compound & symmetry & functional & result \\
\hline
LaCoIr & C2/m & DFT (r2SCAN) & maximum local spin magnetic moment μ$_{spin}$ within a sphere 1.74 μ_B; energy by which the best altermagnetic configuration is favored over the best non-altermagnetic one -128 meV per magnetic atom \\
FeCrTe$_{4}$ & P2/m & r2SCAN+rVV10 & maximum local spin magnetic moment μ$_{spin}$ within a sphere 3.06 μ_B \\
C$_{14}$H$_{14}$CoN$_{2}$O$_{8}$ & P-1 & r2SCAN+rVV10 & maximum local spin magnetic moment μ$_{spin}$ within a sphere 2.56 μ_B \\
Y3WAl3Ge2 & P-62m & DFT (r2SCAN) & maximum local spin magnetic moment μ$_{spin}$ within a sphere 0.96 μ_B \\
Ti$_{5}$Nb$_{5}$V$_{2}$ & C2/m & DFT (r2SCAN) & maximum local spin magnetic moment μ$_{spin}$ within a sphere 1.98 μ_B \\
TaMn$_{4}$Pt & F-43m & DFT (r2SCAN) & maximum local spin magnetic moment μ$_{spin}$ within a sphere 2.81 μ_B; energy by which the best altermagnetic configuration is favored over the best non-altermagnetic one -40 meV per magnetic atom \\
Zr$_{4}$MnGa$_{3}$ & Pmm2 & DFT (r2SCAN) & maximum local spin magnetic moment μ$_{spin}$ within a sphere 3.31 μ_B \\
Fe$_{8}$RuS$_{8}$ & Fm-3m & DFT (r2SCAN) & maximum local spin magnetic moment μ$_{spin}$ within a sphere 2.93 μ_B; energy by which the best altermagnetic configuration is favored over the best non-altermagnetic one -39 meV per magnetic atom \\